r²SCAN+rVV10 run on monoclinic Hf3ZrN (Cm) finished: shear modulus = 72 GPa, Young's modulus = 185 GPa
r2SCAN run on tetragonal TcBe3 (P4/mmm) finished: shear modulus = 106 GPa, Young's modulus = 267 GPa
r²SCAN+rVV10 run on monoclinic La4AgTe3 (P2/c) finished: shear modulus = 23 GPa, Young's modulus = 61 GPa
r²SCAN+U run on Ba16Co15CrO48 (P-1) finished: shear modulus = 29 GPa, Young's modulus = 80 GPa
r2SCAN run on monoclinic NaGaP (C2/m) finished: shear modulus = 22 GPa, Young's modulus = 56 GPa
r2SCAN run on Mg3In2S6 (C2/m) finished: shear modulus = 42 GPa, Young's modulus = 103 GPa
PBEsol run on hexagonal Hf5NiSn3 (P63/mcm) finished: shear modulus = 66 GPa, Young's modulus = 170 GPa
PBEsol run on orthorhombic ZrWSi (Pnma) finished: shear modulus = 113 GPa, Young's modulus = 287 GPa
r²SCAN+rVV10 run on tetragonal Ge7TaTe16 (I-4) finished: shear modulus = 10 GPa, Young's modulus = 26 GPa
PBEsol run on tetragonal PuCo2B2 (I4/mmm) finished: shear modulus = 111 GPa, Young's modulus = 265 GPa
r2SCAN run on Tc6Co5Ga (Pmma) finished: shear modulus = 102 GPa, Young's modulus = 267 GPa
r2SCAN run on cubic BaIn (Pm-3m) finished: shear modulus = 17 GPa, Young's modulus = 40 GPa
r2SCAN run on Ca2HgZnS4 (I-42m) finished: shear modulus = 8 GPa, Young's modulus = 24 GPa
r2SCAN run on YNiSi3 (Cmmm) finished: shear modulus = 94 GPa, Young's modulus = 227 GPa
r2SCAN run on monoclinic NaGeSbO5 (C2/c) finished: shear modulus = 53 GPa, Young's modulus = 136 GPa
r²SCAN+rVV10 run on cubic LiAg2Al (Fm-3m) finished: shear modulus = 39 GPa, Young's modulus = 101 GPa
r2SCAN run on hexagonal TiMoN2 (P63/mmc) finished: shear modulus = 138 GPa, Young's modulus = 363 GPa
r²SCAN+rVV10 run on tetragonal In2SnSe (I-42d) finished: shear modulus = 17 GPa, Young's modulus = 45 GPa
r²SCAN+U run on orthorhombic Dy2FeN3 (Immm) finished: shear modulus = 122 GPa, Young's modulus = 299 GPa
r2SCAN run on monoclinic Y6BiS3 (P21/m) finished: shear modulus = 37 GPa, Young's modulus = 94 GPa
r2SCAN run on hexagonal Ba2Zn6Ge3 (P-62m) finished: shear modulus = 33 GPa, Young's modulus = 82 GPa
r²SCAN+U+rVV10 run on anatase titanium dioxide finished: shear modulus = 63 GPa, Young's modulus = 170 GPa; vs measured: TiO2 (phase not stated): shear modulus 113 GPa (polycrystal, 298 K), Young's modulus 282 GPa
r2SCAN run on tetragonal Rh2HfIn (I4/mmm) finished: shear modulus = 82 GPa, Young's modulus = 216 GPa
r2SCAN run on HfZrAs (Pnma) finished: shear modulus = 65 GPa, Young's modulus = 168 GPa
r²SCAN+rVV10 run on Ag8Hg3Sn4TaSe16 (P1) finished: shear modulus = 10 GPa, Young's modulus = 27 GPa
r2SCAN run on orthorhombic La2Pd3Au4 (Cmcm) finished: shear modulus = 34 GPa, Young's modulus = 93 GPa
r2SCAN run on monoclinic Cd2Ti3O8 (C2/m) finished: shear modulus = 37 GPa, Young's modulus = 103 GPa
r2SCAN run on BaPt2Ga3 (Cmcm) finished: shear modulus = 45 GPa, Young's modulus = 117 GPa
r2SCAN run on orthorhombic Sc2Al3 (Fdd2) finished: shear modulus = 49 GPa, Young's modulus = 122 GPa
r2SCAN run on tetragonal CaMg4Au2 (P42/mnm) finished: shear modulus = 21 GPa, Young's modulus = 56 GPa
r2SCAN run on tetragonal Sc20O19 (I4/m) finished: shear modulus = 106 GPa, Young's modulus = 265 GPa
r²SCAN+rVV10 run on tetragonal FeIn3 (P42/mnm) finished: shear modulus = 31 GPa, Young's modulus = 80 GPa